In₂ZrMg in P4/mmm / DFT (r2SCAN) / volume: 22 Å³/atom